Simulation summary

According to binary-encounter-Bethe (BEB) theory on Hartree-Fock orbitals with an ωB97M-V threshold, gaseous InMe(OSiMe3) (name: methyl(trimethylsiloxo)indium) (remark: not checked against measurements) has an electron-impact ionization rate coefficient (Maxwellian electrons, kT = 2 eV) of 6.1e-16 m³/s, an electron-impact ionization rate coefficient (Maxwellian electrons, kT = 3 eV) of 4.3e-15 m³/s, an electron-impact ionization rate coefficient (Maxwellian electrons, kT = 5 eV) of 2.6e-14 m³/s and an electron-impact ionization rate coefficient (Maxwellian electrons, kT = 10 eV) of 1.4e-13 m³/s.
According to binary-encounter-Bethe (BEB) theory on Hartree-Fock orbitals with an ωB97M-V threshold, gaseous TiCp2Me (name: bis(cyclopentadienyl)(methyl)titanium) (remark: not checked against measurements; Hartree-Fock's electronic state may differ from DFT's) has an electron-impact ionization rate coefficient (Maxwellian electrons, kT = 2 eV) of 2.1e-15 m³/s, an electron-impact ionization rate coefficient (Maxwellian electrons, kT = 3 eV) of 1.1e-14 m³/s, an electron-impact ionization rate coefficient (Maxwellian electrons, kT = 5 eV) of 5.1e-14 m³/s and an electron-impact ionization rate coefficient (Maxwellian electrons, kT = 10 eV) of 2.2e-13 m³/s.
At the binary-encounter-Bethe (BEB) theory on Hartree-Fock orbitals with an ωB97M-V threshold level, gaseous ZnCl(O2CH) (name: chloro(formato)zinc) (remark: not checked against measurements) shows an electron-impact ionization rate coefficient (Maxwellian electrons, kT = 2 eV) of 1.4e-16 m³/s, an electron-impact ionization rate coefficient (Maxwellian electrons, kT = 3 eV) of 1.3e-15 m³/s, an electron-impact ionization rate coefficient (Maxwellian electrons, kT = 5 eV) of 1e-14 m³/s and an electron-impact ionization rate coefficient (Maxwellian electrons, kT = 10 eV) of 5.8e-14 m³/s.
At the binary-encounter-Bethe (BEB) theory on Hartree-Fock orbitals with an ωB97M-V threshold level, gaseous [CuH]2 (name: copper monohydride dimer) (remark: not checked against measurements; its ionization threshold is unsure; Hartree-Fock's electronic state may differ from DFT's) shows an electron-impact ionization rate coefficient (Maxwellian electrons, kT = 2 eV) of 3.8e-16 m³/s, an electron-impact ionization rate coefficient (Maxwellian electrons, kT = 3 eV) of 2.3e-15 m³/s, an electron-impact ionization rate coefficient (Maxwellian electrons, kT = 5 eV) of 1.2e-14 m³/s and an electron-impact ionization rate coefficient (Maxwellian electrons, kT = 10 eV) of 5.2e-14 m³/s.
According to binary-encounter-Bethe (BEB) theory on Hartree-Fock orbitals with an ωB97M-V threshold, gaseous Ni(C2H4)(CO) (name: carbonyl(ethylene)nickel) (remark: not checked against measurements; its ionization threshold is unsure; Hartree-Fock's electronic state may differ from DFT's) has an electron-impact ionization rate coefficient (Maxwellian electrons, kT = 2 eV) of 3.7e-16 m³/s, an electron-impact ionization rate coefficient (Maxwellian electrons, kT = 3 eV) of 2.2e-15 m³/s, an electron-impact ionization rate coefficient (Maxwellian electrons, kT = 5 eV) of 1.3e-14 m³/s and an electron-impact ionization rate coefficient (Maxwellian electrons, kT = 10 eV) of 6.5e-14 m³/s.
At the binary-encounter-Bethe (BEB) theory on Hartree-Fock orbitals with an ωB97M-V threshold level, gaseous ZrMeF (name: fluoro(methyl)zirconium) (remark: not checked against measurements; Hartree-Fock's electronic state may differ from DFT's; a ground state's spin is unsure) shows an electron-impact ionization rate coefficient (Maxwellian electrons, kT = 2 eV) of 1e-15 m³/s, an electron-impact ionization rate coefficient (Maxwellian electrons, kT = 3 eV) of 4.8e-15 m³/s, an electron-impact ionization rate coefficient (Maxwellian electrons, kT = 5 eV) of 2e-14 m³/s and an electron-impact ionization rate coefficient (Maxwellian electrons, kT = 10 eV) of 7.8e-14 m³/s.
At the binary-encounter-Bethe (BEB) theory on Hartree-Fock orbitals with an ωB97M-V threshold level, gaseous Zn(OH)(dmap) (name: (1-dimethylamino-2-propoxo)(hydroxo)zinc) (remark: not checked against measurements) shows an electron-impact ionization rate coefficient (Maxwellian electrons, kT = 2 eV) of 3.4e-16 m³/s, an electron-impact ionization rate coefficient (Maxwellian electrons, kT = 3 eV) of 2.9e-15 m³/s, an electron-impact ionization rate coefficient (Maxwellian electrons, kT = 5 eV) of 2e-14 m³/s and an electron-impact ionization rate coefficient (Maxwellian electrons, kT = 10 eV) of 1.2e-13 m³/s.
According to binary-encounter-Bethe (BEB) theory on Hartree-Fock orbitals with an ωB97M-V threshold, gaseous AsH2(CF3) (name: (trifluoromethyl)arsine) (remark: not checked against measurements) has an electron-impact ionization rate coefficient (Maxwellian electrons, kT = 2 eV) of 1e-16 m³/s, an electron-impact ionization rate coefficient (Maxwellian electrons, kT = 3 eV) of 9.8e-16 m³/s, an electron-impact ionization rate coefficient (Maxwellian electrons, kT = 5 eV) of 7.3e-15 m³/s and an electron-impact ionization rate coefficient (Maxwellian electrons, kT = 10 eV) of 4.4e-14 m³/s.
At the binary-encounter-Bethe (BEB) theory on Hartree-Fock orbitals with an ωB97M-V threshold level, gaseous SnH2(OMe2) (name: (dimethyl ether)dihydridotin) (remark: not checked against measurements) shows an electron-impact ionization rate coefficient (Maxwellian electrons, kT = 2 eV) of 9.9e-16 m³/s, an electron-impact ionization rate coefficient (Maxwellian electrons, kT = 3 eV) of 5.4e-15 m³/s, an electron-impact ionization rate coefficient (Maxwellian electrons, kT = 5 eV) of 2.5e-14 m³/s and an electron-impact ionization rate coefficient (Maxwellian electrons, kT = 10 eV) of 1e-13 m³/s.
According to binary-encounter-Bethe (BEB) theory on Hartree-Fock orbitals with an ωB97M-V threshold, gaseous Rh(CO)3(NO) (name: tricarbonyl(nitrosyl)rhodium) (remark: not checked against measurements; its ionization threshold is unsure; Hartree-Fock's electronic state may differ from DFT's) has an electron-impact ionization rate coefficient (Maxwellian electrons, kT = 2 eV) of 4.5e-16 m³/s, an electron-impact ionization rate coefficient (Maxwellian electrons, kT = 3 eV) of 2.9e-15 m³/s, an electron-impact ionization rate coefficient (Maxwellian electrons, kT = 5 eV) of 1.7e-14 m³/s and an electron-impact ionization rate coefficient (Maxwellian electrons, kT = 10 eV) of 8.8e-14 m³/s.
At the binary-encounter-Bethe (BEB) theory on Hartree-Fock orbitals with an ωB97M-V threshold level, gaseous GaH2Br (name: bromodihydridogallium) (remark: not checked against measurements) shows an electron-impact ionization rate coefficient (Maxwellian electrons, kT = 2 eV) of 2.3e-16 m³/s, an electron-impact ionization rate coefficient (Maxwellian electrons, kT = 3 eV) of 2e-15 m³/s, an electron-impact ionization rate coefficient (Maxwellian electrons, kT = 5 eV) of 1.3e-14 m³/s and an electron-impact ionization rate coefficient (Maxwellian electrons, kT = 10 eV) of 6.2e-14 m³/s.
At the binary-encounter-Bethe (BEB) theory on Hartree-Fock orbitals with an ωB97M-V threshold level, gaseous SnH2(OH) (name: dihydrido(hydroxo)tin) (remark: not checked against measurements) shows an electron-impact ionization rate coefficient (Maxwellian electrons, kT = 2 eV) of 3.1e-16 m³/s, an electron-impact ionization rate coefficient (Maxwellian electrons, kT = 3 eV) of 2e-15 m³/s, an electron-impact ionization rate coefficient (Maxwellian electrons, kT = 5 eV) of 1.1e-14 m³/s and an electron-impact ionization rate coefficient (Maxwellian electrons, kT = 10 eV) of 5e-14 m³/s.
At the binary-encounter-Bethe (BEB) theory on Hartree-Fock orbitals with an ωB97M-V threshold level, gaseous VCl3(SH) (name: trichloro(sulfanyl)vanadium) (remark: not checked against measurements; its ionization threshold is unsure; Hartree-Fock's electronic state may differ from DFT's) shows an electron-impact ionization rate coefficient (Maxwellian electrons, kT = 2 eV) of 2.5e-16 m³/s, an electron-impact ionization rate coefficient (Maxwellian electrons, kT = 3 eV) of 2.4e-15 m³/s, an electron-impact ionization rate coefficient (Maxwellian electrons, kT = 5 eV) of 1.8e-14 m³/s and an electron-impact ionization rate coefficient (Maxwellian electrons, kT = 10 eV) of 1e-13 m³/s.
At the binary-encounter-Bethe (BEB) theory on Hartree-Fock orbitals with an ωB97M-V threshold level, gaseous Nb(OH)4 (name: tetrahydroxoniobium) (remark: not checked against measurements; Hartree-Fock's electronic state may differ from DFT's) shows an electron-impact ionization rate coefficient (Maxwellian electrons, kT = 2 eV) of 3.5e-16 m³/s, an electron-impact ionization rate coefficient (Maxwellian electrons, kT = 3 eV) of 2.1e-15 m³/s, an electron-impact ionization rate coefficient (Maxwellian electrons, kT = 5 eV) of 1.2e-14 m³/s and an electron-impact ionization rate coefficient (Maxwellian electrons, kT = 10 eV) of 6.6e-14 m³/s.
According to binary-encounter-Bethe (BEB) theory on Hartree-Fock orbitals with an ωB97M-V threshold, gaseous MnH(CO)4 (name: tetracarbonylhydridomanganese) (remark: not checked against measurements; Hartree-Fock's electronic state may differ from DFT's) has an electron-impact ionization rate coefficient (Maxwellian electrons, kT = 2 eV) of 4.3e-16 m³/s, an electron-impact ionization rate coefficient (Maxwellian electrons, kT = 3 eV) of 2.7e-15 m³/s, an electron-impact ionization rate coefficient (Maxwellian electrons, kT = 5 eV) of 1.5e-14 m³/s and an electron-impact ionization rate coefficient (Maxwellian electrons, kT = 10 eV) of 8e-14 m³/s.
According to binary-encounter-Bethe (BEB) theory on Hartree-Fock orbitals with an ωB97M-V threshold, gaseous AsOCl (name: chlorooxoarsenic) (remark: not checked against measurements) has an electron-impact ionization rate coefficient (Maxwellian electrons, kT = 2 eV) of 1.1e-16 m³/s, an electron-impact ionization rate coefficient (Maxwellian electrons, kT = 3 eV) of 1.1e-15 m³/s, an electron-impact ionization rate coefficient (Maxwellian electrons, kT = 5 eV) of 8.6e-15 m³/s and an electron-impact ionization rate coefficient (Maxwellian electrons, kT = 10 eV) of 4.9e-14 m³/s.
At the binary-encounter-Bethe (BEB) theory on Hartree-Fock orbitals with an ωB97M-V threshold level, gaseous OsF2 (name: osmium difluoride) (remark: not checked against measurements; Hartree-Fock's electronic state may differ from DFT's) shows an electron-impact ionization rate coefficient (Maxwellian electrons, kT = 2 eV) of 8e-17 m³/s, an electron-impact ionization rate coefficient (Maxwellian electrons, kT = 3 eV) of 7.8e-16 m³/s, an electron-impact ionization rate coefficient (Maxwellian electrons, kT = 5 eV) of 6e-15 m³/s and an electron-impact ionization rate coefficient (Maxwellian electrons, kT = 10 eV) of 3.7e-14 m³/s.
According to binary-encounter-Bethe (BEB) theory on Hartree-Fock orbitals with an ωB97M-V threshold, gaseous GaPhCl2 (name: dichloro(phenyl)gallium) (remark: not checked against measurements) has an electron-impact ionization rate coefficient (Maxwellian electrons, kT = 2 eV) of 4.7e-16 m³/s, an electron-impact ionization rate coefficient (Maxwellian electrons, kT = 3 eV) of 3.9e-15 m³/s, an electron-impact ionization rate coefficient (Maxwellian electrons, kT = 5 eV) of 2.6e-14 m³/s and an electron-impact ionization rate coefficient (Maxwellian electrons, kT = 10 eV) of 1.4e-13 m³/s.
According to binary-encounter-Bethe (BEB) theory on Hartree-Fock orbitals with an ωB97M-V threshold, gaseous Hf(NMe2)3(OMe) (name: tris(dimethylamido)(methoxo)hafnium) (remark: not checked against measurements; Hartree-Fock's electronic state may differ from DFT's) has an electron-impact ionization rate coefficient (Maxwellian electrons, kT = 2 eV) of 1e-15 m³/s, an electron-impact ionization rate coefficient (Maxwellian electrons, kT = 3 eV) of 6.8e-15 m³/s, an electron-impact ionization rate coefficient (Maxwellian electrons, kT = 5 eV) of 4.1e-14 m³/s and an electron-impact ionization rate coefficient (Maxwellian electrons, kT = 10 eV) of 2.1e-13 m³/s.
According to binary-encounter-Bethe (BEB) theory on Hartree-Fock orbitals with an ωB97M-V threshold, gaseous NbF (name: niobium monofluoride) (remark: not checked against measurements; Hartree-Fock's electronic state may differ from DFT's) has an electron-impact ionization rate coefficient (Maxwellian electrons, kT = 2 eV) of 8.3e-16 m³/s, an electron-impact ionization rate coefficient (Maxwellian electrons, kT = 3 eV) of 4.1e-15 m³/s, an electron-impact ionization rate coefficient (Maxwellian electrons, kT = 5 eV) of 1.7e-14 m³/s and an electron-impact ionization rate coefficient (Maxwellian electrons, kT = 10 eV) of 6.1e-14 m³/s.
At the binary-encounter-Bethe (BEB) theory on Hartree-Fock orbitals with an ωB97M-V threshold level, gaseous AlH3 (name: aluminium trihydride) (remark: not checked against measurements) shows an electron-impact ionization rate coefficient (Maxwellian electrons, kT = 2 eV) of 1.5e-16 m³/s, an electron-impact ionization rate coefficient (Maxwellian electrons, kT = 3 eV) of 1.3e-15 m³/s, an electron-impact ionization rate coefficient (Maxwellian electrons, kT = 5 eV) of 8.6e-15 m³/s and an electron-impact ionization rate coefficient (Maxwellian electrons, kT = 10 eV) of 4.1e-14 m³/s.
At the binary-encounter-Bethe (BEB) theory on Hartree-Fock orbitals with an ωB97M-V threshold level, gaseous CF3Cl (name: chlorotrifluoromethane) (remark: not checked against measurements) shows an electron-impact ionization rate coefficient (Maxwellian electrons, kT = 2 eV) of 3.9e-17 m³/s, an electron-impact ionization rate coefficient (Maxwellian electrons, kT = 3 eV) of 4.9e-16 m³/s, an electron-impact ionization rate coefficient (Maxwellian electrons, kT = 5 eV) of 4.5e-15 m³/s and an electron-impact ionization rate coefficient (Maxwellian electrons, kT = 10 eV) of 3.2e-14 m³/s.
At the binary-encounter-Bethe (BEB) theory on Hartree-Fock orbitals with an ωB97M-V threshold level, gaseous CH3F (name: fluoromethane) (remark: not checked against measurements) shows an electron-impact ionization rate coefficient (Maxwellian electrons, kT = 2 eV) of 2.5e-17 m³/s, an electron-impact ionization rate coefficient (Maxwellian electrons, kT = 3 eV) of 3.1e-16 m³/s, an electron-impact ionization rate coefficient (Maxwellian electrons, kT = 5 eV) of 2.9e-15 m³/s and an electron-impact ionization rate coefficient (Maxwellian electrons, kT = 10 eV) of 2e-14 m³/s.
At the binary-encounter-Bethe (BEB) theory on Hartree-Fock orbitals with an ωB97M-V threshold level, gaseous AuMe3(PMe3) (name: trimethyl(trimethylphosphine)gold) (remark: not checked against measurements; Hartree-Fock's electronic state may differ from DFT's) shows an electron-impact ionization rate coefficient (Maxwellian electrons, kT = 2 eV) of 8.4e-16 m³/s, an electron-impact ionization rate coefficient (Maxwellian electrons, kT = 3 eV) of 5.8e-15 m³/s, an electron-impact ionization rate coefficient (Maxwellian electrons, kT = 5 eV) of 3.6e-14 m³/s and an electron-impact ionization rate coefficient (Maxwellian electrons, kT = 10 eV) of 1.8e-13 m³/s.
According to binary-encounter-Bethe (BEB) theory on Hartree-Fock orbitals with an ωB97M-V threshold, gaseous IrI(CO) (name: carbonyliodoiridium) (remark: not checked against measurements; Hartree-Fock's electronic state may differ from DFT's; a ground state's spin is unsure) has an electron-impact ionization rate coefficient (Maxwellian electrons, kT = 2 eV) of 8.2e-16 m³/s, an electron-impact ionization rate coefficient (Maxwellian electrons, kT = 3 eV) of 5.2e-15 m³/s, an electron-impact ionization rate coefficient (Maxwellian electrons, kT = 5 eV) of 2.7e-14 m³/s and an electron-impact ionization rate coefficient (Maxwellian electrons, kT = 10 eV) of 1.1e-13 m³/s.
At the binary-encounter-Bethe (BEB) theory on Hartree-Fock orbitals with an ωB97M-V threshold level, gaseous BrF4 (name: bromine tetrafluoride) (remark: not checked against measurements) shows an electron-impact ionization rate coefficient (Maxwellian electrons, kT = 2 eV) of 1.4e-17 m³/s, an electron-impact ionization rate coefficient (Maxwellian electrons, kT = 3 eV) of 2.2e-16 m³/s, an electron-impact ionization rate coefficient (Maxwellian electrons, kT = 5 eV) of 2.7e-15 m³/s and an electron-impact ionization rate coefficient (Maxwellian electrons, kT = 10 eV) of 2.4e-14 m³/s.
According to binary-encounter-Bethe (BEB) theory on Hartree-Fock orbitals with an ωB97M-V threshold, gaseous In(MeCp)Me2 (name: dimethyl(methylcyclopentadienyl)indium) (remark: not checked against measurements) has an electron-impact ionization rate coefficient (Maxwellian electrons, kT = 2 eV) of 1.2e-15 m³/s, an electron-impact ionization rate coefficient (Maxwellian electrons, kT = 3 eV) of 7.1e-15 m³/s, an electron-impact ionization rate coefficient (Maxwellian electrons, kT = 5 eV) of 3.8e-14 m³/s and an electron-impact ionization rate coefficient (Maxwellian electrons, kT = 10 eV) of 1.7e-13 m³/s.
At the binary-encounter-Bethe (BEB) theory on Hartree-Fock orbitals with an ωB97M-V threshold level, gaseous IrCp(CO)(py) (name: carbonyl(cyclopentadienyl)(pyridine)iridium) (remark: not checked against measurements; Hartree-Fock's electronic state may differ from DFT's) shows an electron-impact ionization rate coefficient (Maxwellian electrons, kT = 2 eV) of 2.4e-15 m³/s, an electron-impact ionization rate coefficient (Maxwellian electrons, kT = 3 eV) of 1.2e-14 m³/s, an electron-impact ionization rate coefficient (Maxwellian electrons, kT = 5 eV) of 5.5e-14 m³/s and an electron-impact ionization rate coefficient (Maxwellian electrons, kT = 10 eV) of 2.4e-13 m³/s.
According to binary-encounter-Bethe (BEB) theory on Hartree-Fock orbitals with an ωB97M-V threshold, gaseous GeF4(NHMe2) (name: (dimethylamine)tetrafluorogermanium) (remark: not checked against measurements) has an electron-impact ionization rate coefficient (Maxwellian electrons, kT = 2 eV) of 4.5e-17 m³/s, an electron-impact ionization rate coefficient (Maxwellian electrons, kT = 3 eV) of 6.5e-16 m³/s, an electron-impact ionization rate coefficient (Maxwellian electrons, kT = 5 eV) of 7.1e-15 m³/s and an electron-impact ionization rate coefficient (Maxwellian electrons, kT = 10 eV) of 5.6e-14 m³/s.
According to binary-encounter-Bethe (BEB) theory on Hartree-Fock orbitals with an ωB97M-V threshold, gaseous ZnClI (name: chloroiodozinc) (remark: not checked against measurements) has an electron-impact ionization rate coefficient (Maxwellian electrons, kT = 2 eV) of 4.2e-16 m³/s, an electron-impact ionization rate coefficient (Maxwellian electrons, kT = 3 eV) of 3.2e-15 m³/s, an electron-impact ionization rate coefficient (Maxwellian electrons, kT = 5 eV) of 1.9e-14 m³/s and an electron-impact ionization rate coefficient (Maxwellian electrons, kT = 10 eV) of 8.9e-14 m³/s.
According to binary-encounter-Bethe (BEB) theory on Hartree-Fock orbitals with an ωB97M-V threshold, gaseous Al(CF3)Cl (name: chloro(trifluoromethyl)aluminium) (remark: not checked against measurements) has an electron-impact ionization rate coefficient (Maxwellian electrons, kT = 2 eV) of 2.2e-16 m³/s, an electron-impact ionization rate coefficient (Maxwellian electrons, kT = 3 eV) of 1.6e-15 m³/s, an electron-impact ionization rate coefficient (Maxwellian electrons, kT = 5 eV) of 1e-14 m³/s and an electron-impact ionization rate coefficient (Maxwellian electrons, kT = 10 eV) of 5.7e-14 m³/s.
According to binary-encounter-Bethe (BEB) theory on Hartree-Fock orbitals with an ωB97M-V threshold, gaseous CS (name: carbon monosulfide) (remark: not checked against measurements) has an electron-impact ionization rate coefficient (Maxwellian electrons, kT = 2 eV) of 1.3e-16 m³/s, an electron-impact ionization rate coefficient (Maxwellian electrons, kT = 3 eV) of 1.2e-15 m³/s, an electron-impact ionization rate coefficient (Maxwellian electrons, kT = 5 eV) of 7.9e-15 m³/s and an electron-impact ionization rate coefficient (Maxwellian electrons, kT = 10 eV) of 4e-14 m³/s.